Sb₂SO₆ (C2/c, No. 15) | DFT (r2SCAN) | lattice constant a 13.25 Å | density 4.809 g/cm³ | mean distance to the nearest neighbour 1.703 Å | β of the conventional cell 112.1 ° | shortest distance from Sb to its first shell of neighbours 1.982 Å | longest distance from Sb to its first shell of neighbours 2.154 Å [experimental value: Sb2SO6 (phase not stated): density = 4.89 g/cm³ (listed as specific gravity)]
SrLaAg2Ga2 (P-3m1), -1.2% uniaxial strain along [11-20] | DFT (r2SCAN) (remark: doubtful: the k-mesh, or the interpolation on it, may be too coarse) | lattice constant a 4.620 Å | lattice constant c 8.255 Å | longest distance from Sr to its first shell of neighbours 4.128 Å | mean transverse strain 0.631 %
Ca2PtNiN (P4/mmm) | DFT (r2SCAN) | lattice constant a 4.964 Å | lattice constant c 3.508 Å | density 6.684 g/cm³ | mean distance to the nearest neighbour 2.302 Å | mean distance from Ni to its 2 nearest neighbours 1.754 Å
Rb₂NaGaI₄ (P2/m, No. 10), external pressure of 4 GPa | DFT (r2SCAN) | lattice constant a 7.923 Å | lattice constant b 4.521 Å | lattice constant c 8.276 Å | density 4.547 g/cm³ | mean distance to the nearest neighbour 3.196 Å | shortest distance from I to its first shell of neighbours 3.105 Å
Hf2ZrSe2Te4 (P3m1), -1.6% uniaxial strain along [11-20] | r2SCAN+D3(BJ) | lattice constant a 3.900 Å | lattice constant c 19.83 Å | density 7.167 g/cm³ | mean distance to the nearest neighbour 2.785 Å | shortest distance from Te to its first shell of neighbours 2.860 Å | longest distance from Te to its first shell of neighbours 2.918 Å
lithium zinc phosphide (LiZnP) (P6₃mc, No. 186) | DFT (r2SCAN) | lattice constant a 3.993 Å | lattice constant c 6.489 Å | density 3.829 g/cm³ | mean distance to the nearest neighbour 2.466 Å
FrSrF₃ (Pm-3m, No. 221) | DFT (r2SCAN) | lattice constant a 4.788 Å | density 5.561 g/cm³ | mean distance to the nearest neighbour 2.592 Å | mean distance from Sr to its 6 nearest neighbours 2.394 Å
MgZnCd2Te4 (Cm) | DFT (r2SCAN) | lattice constant a 15.08 Å | lattice constant b 4.531 Å | lattice constant c 7.871 Å | density 5.171 g/cm³ | mean distance to the nearest neighbour 2.734 Å | β of the conventional cell 99.89 °
AlBN₂ (Pm, No. 6), external pressure of 10 GPa | r2SCAN+rVV10 | lattice constant a 2.764 Å | lattice constant b 2.764 Å | lattice constant c 4.071 Å | density 3.513 g/cm³ | mean distance to the nearest neighbour 1.674 Å | shortest distance from Al to its first shell of neighbours 1.815 Å
Sr₂SeH₂ (I4/mmm, No. 139) | DFT (r2SCAN) | lattice constant a 3.965 Å | lattice constant c 12.88 Å | density 4.200 g/cm³ | mean distance to the nearest neighbour 2.624 Å
CuAl7 (C2/m) | DFT (r2SCAN) | lattice constant a 9.660 Å | lattice constant b 5.592 Å | lattice constant c 4.802 Å | density 3.426 g/cm³ | mean distance to the nearest neighbour 2.747 Å | β of the conventional cell 109.4 °
GaAl₂N₃ (Imm2, No. 44), external pressure of 20 GPa | DFT (r2SCAN) | lattice constant a 3.037 Å | lattice constant b 9.108 Å | lattice constant c 4.287 Å | density 4.640 g/cm³ | mean distance to the nearest neighbour 1.846 Å | shortest distance from N to its first shell of neighbours 1.835 Å
B₃NP₂ (Imm2, No. 44) | DFT (r2SCAN) | lattice constant a 3.009 Å | lattice constant b 9.035 Å | lattice constant c 4.244 Å | density 3.119 g/cm³ | mean distance to the nearest neighbour 1.724 Å | shortest distance from P to its first shell of neighbours 1.924 Å
Cd₃PBrI₂ (Pm, No. 6), uniaxial [010] strain of +1.5% | DFT (r2SCAN) | lattice constant a 7.197 Å | lattice constant b 4.502 Å | lattice constant c 7.706 Å | density 4.669 g/cm³ | mean distance to the nearest neighbour 2.643 Å | shortest distance from Br to its first shell of neighbours 2.809 Å
AgPbTeF (P4/nmm, No. 129), external pressure of 1.5 GPa | DFT (r2SCAN) | lattice constant a 4.245 Å | lattice constant c 9.810 Å | density 8.672 g/cm³ | mean distance to the nearest neighbour 2.726 Å | shortest distance from F to its first shell of neighbours 2.559 Å | longest distance from F to its first shell of neighbours 2.559 Å
In₄Se₃S (R3m, No. 160), uniaxial [11-20] strain of +0.5% | r2SCAN+D3(BJ) | lattice constant a 3.985 Å | lattice constant c 50.08 Å | density 5.250 g/cm³ | mean distance to the nearest neighbour 2.613 Å | shortest distance from Se to its first shell of neighbours 2.633 Å | longest distance from Se to its first shell of neighbours 2.637 Å
TiP₂O₆F₂ (P-3m1, No. 164), +1.5% isotropic strain within the (0001) plane | HSE06+D3 | lattice constant a 5.296 Å | density 2.825 g/cm³ | mean distance to the nearest neighbour 1.551 Å | shortest distance from P to its first shell of neighbours 1.506 Å | longest distance from P to its first shell of neighbours 1.543 Å | strain normal to the (0001) plane -1.886 %
Sb₂S₂Te (R-3m, No. 166) | rev-vdW-DF2 | lattice constant a 4.052 Å | lattice constant c 28.36 Å | density 5.378 g/cm³ | mean distance to the nearest neighbour 2.798 Å | shortest distance from Sb to another atom 2.710 Å
Cs₃H₂Br (P-3m1, No. 164) | DFT (r2SCAN) | lattice constant a 4.742 Å | lattice constant c 11.68 Å | density 3.509 g/cm³ | mean distance to the nearest neighbour 3.311 Å | mean distance from Br to its 6 nearest neighbours 3.586 Å
B2 PdIn, uniaxial [111] strain of +1.5% | DFT (r2SCAN) | lattice constant a 3.273 Å | density 10.48 g/cm³ | mean distance to the nearest neighbour 2.822 Å | shortest distance from In to its first shell of neighbours 2.822 Å | longest distance from In to its first shell of neighbours 2.871 Å | mean transverse strain -0.471 % [experimental value: unstrained PdIn (B2, Pm-3m): a = 3.249 Å]
Ga₂Se₅ (I4/m, No. 87) | DFT (r2SCAN) | lattice constant a 7.415 Å | lattice constant c 6.453 Å | density 5.002 g/cm³ | mean distance to the nearest neighbour 2.468 Å | mean distance from Ga to its 4 nearest neighbours 2.434 Å
CaNiC (P42/mmc) | DFT (r2SCAN) | lattice constant a 3.578 Å | lattice constant c 7.370 Å | density 3.899 g/cm³ | mean distance to the nearest neighbour 2.049 Å | mean distance from Ca to its 4 nearest neighbours 2.568 Å
VMo (Fd-3m, No. 227) | DFT (r2SCAN) | lattice constant a 6.136 Å | density 8.446 g/cm³ | mean distance to the nearest neighbour 2.657 Å
K₂AgSb (Cmcm, No. 63) | DFT (r2SCAN) | lattice constant a 10.49 Å | lattice constant b 8.334 Å | lattice constant c 6.269 Å | density 3.731 g/cm³ | mean distance to the nearest neighbour 3.141 Å | shortest distance from Sb to its first shell of neighbours 2.702 Å